{"compound": "cubic AuRb", "space_group": "Pm-3m", "method": "r2SCAN", "theoretical density [g/cm³]": 6.82, "formation energy ΔE_cp relative to the most competing phases [meV atom⁻¹]": 24, "cohesive energy [eV per atom]": 2.39, "expt.": "density = 6.78 g/cm³ (CsCl type)"}
{"compound": "monoclinic Cr₄Ge₂O₉", "space_group": "C2/m", "method": "r2SCAN+U", "formation enthalpy [eV per atom]": -2.12}
{"compound": "orthorhombic CrO₂Cl₂", "space_group": "Pmmn", "method": "PBE", "computed lowest direct bandgap [eV]": 2.40}
{"compound": "rhombohedral KBrO₃", "space_group": "R3m", "method": "HSE06", "computed lowest direct bandgap [eV]": 5.00}